DFT results

## GaAsP2Te6 (R3)
rVV10 results
calculated direct band gap: 0.501 eV